At the HSE06 on r2SCAN geometries level, an O atom (bonded to 3 Ga; 3.71 Å from the defect) at an O vacancy holding one H (charge -1; as H on metal; the missing O was bonded to 2 Ga and 1 Zn; nearest metals Ga at 1.3 Å, Ga at 1.7 Å, Zn at 2.1 Å, Ga at 3.0 Å and Ga at 3.5 Å) in a-InGaZnO (In:Ga:Zn = 1:4:1) (remark: such values missed their lab check; a learned potential made the glass; metals trap two of the electrons, and in HSE06 such forms are almost never as stable as charge +1) shows a NQCC C_Q for ¹⁷O of 5.35 MHz.

According to r2SCAN meta-GGA, N bound to the Ti vacancy in pentatitanium trisilicide (P6₃/mcm, hexagonal) (energetically most favorable Ti site, N adjacent to 5 Ti) (remark: rough, from a coarse k-mesh) has a relaxation volume ΔV_rel of -1.5 Å^3.

At the rev-vdW-DF2 level, the band of the O-H stretch of hydrogen-bonded OH bonded to three Al (the 3rd highest in wavenumber of 3 such; one mode per cell) at the reacting site after the step O-H* + SiMe3(NMe2) → O-SiMe3* + HNMe2 on hydroxylated α-Al2O3(1-102), with 4.1 terminal OH and 4.1 bridging OH per nm² (1.2 nm² cell) (remark: not checked against measurements; the product may have lower forms) shows a surface-normal component of the infrared intensity per cell of 130 km/mol.

According to RPBE on rescaled r2SCAN geometries, F bound to the C vacancy in zirconium carbide (Fm3̄m, cubic) (F coordinated by 6 Zr, vacancy formation energy included, F from HF releasing H₂, removed C referenced to elemental C) (remark: not checked against measurements) has a solution energy without ZPE correction of -0.61 eV and a solution energy E_sol with r²SCAN ZPE of -0.67 eV.

At the r2SCAN+rVV10 level, a surface Si atom (bonded to 3 Si, and to F of the adsorbate; 2.9 Å below the adsorbate-free surface's top heavy atom) beside reacted SF4 (split into F2S (with no bond to the surface) and 2 × F (on Si)) on Si(100)-2×1 surface saturated with H–Si–Si–OH dimers, all oriented the same way within a row (surface coverage 0.85 nm⁻²) (remark: the surface is metastable, as it has a lower form; other products may be lower) shows a shortest Si–Si bond length of 2.33 Å, a maximum bond distance r_max(Si–Si) of 2.36 Å and a Si(surface)-F(adsorbate) bond distance of 1.63 Å.

According to RPBE at r2SCAN's lattice, the Mn_Ga-Li_Ga associate in hexagonal gallium nitride (charge 0, Cs symmetry, local vibrational mode: the 2nd highest of 7, mostly of atoms other than the defect's Li) (remark: may lie within the host's longitudinal optical band) has a harmonic wavenumber of 733 cm-1.

According to DD-r2SCAN, the Hf_Al-Ga_Al associate in wurtzite aluminum nitride (ground-state configuration in each charge state) (remark: not checked against measurements) has a V_rel (q = -1, EF = VBM) of 16.2 Å^3, a V_rel (q = -1, EF = CBM) of 9.2 Å^3, a dE_f/dε_∥ ((001) biaxial strain, tension positive, charge state -1, EF = E_VBM) of -423 meV/%, a lowest slope of formation energy vs. tensile strain among defect orientations, uniaxial stress along [100], charge -1, Fermi level at the valence band maximum of -165 meV/% and a maximum strain derivative of the defect formation energy over orientations, uniaxial tension along [100], charge state -1, Fermi level at the VBM of -143 meV/%.

According to r2SCAN + T-matrix, Nᵢ in zincblende boron phosphide (F4̄3m, cubic) (defect charge of -1) (remark: not checked against measurements; rough, as an atom is too loosely held to be harmonic) has a frequency of the lowest phonon-scattering resonance, sharp or broad, determined from scattering phase shifts of 2.1 THz.

At the B3LYP-D4/C-PCM level, Zr–O bond cleavage in Zr(OH)₃-OZr(OH)₃ (a cluster model of ZrO₂) by OH⁻ in aqueous solution (hydrolysis reaction, 6 additional explicit waters, etchant concentration 1 mol/L) (remark: this method missed its lab check; the metal has fewer neighbors than in many solids, so may react far more easily than its film; the metal may hold too few waters; ωB97M-V's barriers on metals are below measured ones; forms with a further bridge, which can be much lower, were left out) shows a Gibbs free energy increase at 25 °C between the two points that define the ωB97M-V barrier of 40.6 kJ mol⁻¹.

According to LAK on r2SCAN geometries, an O atom (bonded to 3 In and 1 Zn; 3.86 Å from the defect) at an O vacancy holding two H (charge +2; as one H on metal and a hydroxyl; the missing O was bonded to 2 In, 1 Ga and 1 Zn; nearest metals In at 2.2 Å, Zn at 2.2 Å, In at 2.3 Å, Ga at 2.3 Å and In at 3.4 Å) in amorphous In-Ga-Zn oxide (In:Ga:Zn = 5:1:3) (remark: such values missed their lab check; a learned potential made the glass) has a NQCC C_Q for ¹⁷O of -2.68 MHz.

According to HSE06 hybrid DFT, S on O's site in MgO (Fm-3m) (charge +1, spin 1/2, about D2h symmetry, nucleus: O with 6 Mg at 2.10 to 2.14 Å, 3.0 Å from the atom with the most spin, mean of 8 alike) has a principal component of A(¹⁷O) with the smallest absolute value of 1.78 MHz, a principal component of A(¹⁷O) with the second-largest magnitude of 1.81 MHz, a ¹⁷O principal hyperfine coupling constant (largest in magnitude) of -8.41 MHz and a core contribution to the ¹⁷O Fermi contact term of 2.69 MHz.

At the transition-state theory on r2SCAN+rVV10 level, the reaction NH3(g) + H* → NH2* + H2(g) (exchange with a surface group; the molecule's H atom bonds to the surface group's H atom, and the rest of the molecule stays on the surface) at a surface In atom on InN (101̄0) surface, otherwise clean (1.61 nm² surface cell) (remark: not checked against measurements; a lower path may exist) shows a log10 of the number of barrier crossings per second per free site from the gas at 1 Torr, 550 °C of 1.9, a log10 of the number of barrier crossings per second per free site from the gas at 1 Torr, 700 °C of 2.2, a log₁₀ of the first-order rate constant for reaction from the adsorbed state, in s⁻¹, at 400 °C of 1.5, a log₁₀ of the first-order rate constant for reaction from the adsorbed state, in s⁻¹, at 550 °C of 3.8 and a log₁₀ of the first-order rate constant for reaction from the adsorbed state, in s⁻¹, at 700 °C of 5.4.